{"compound": "Ba2O7Sb2", "space_group": "No. 74", "method": "r2SCAN", "shear modulus [GPa]": 76, "Young's modulus [GPa]": 193}